orthorhombic CsSmZnTe₃ [#63], (010) slab, top layer Cs, then 2 Te, from the bulk band edges / hybrid DFT (HSE06) (remark: 4f levels left out) / CBM depth below vacuum: 1.16 eV
CsEuS2 [R-3m], (0001) surface, ending in half a plane of Cs over S / r²SCAN+rVV10 / direction-averaged surface stress (tensile positive): 0.1 N/m
melilite-type Ca₂CoSi₂O₇, (100) slab, top layer O, then Ca, from the bulk band edges / r²SCAN+U / CBM depth below vacuum: 2.52 eV
tetragonal Zn₂SnO₄ [#91], oxygen vacancy, Wyckoff position 8d at (0.01, 0.26, 0.76), chemical potential limit that minimizes the defect formation energy / r²SCAN with HSE06 band edges (remark: further charges may be stable) / formation energy at the VBM for charge state +2: -3.17 eV / formation energy at the VBM for charge state +1: -0.91 eV / formation energy at the VBM for charge state 0: 1.41 eV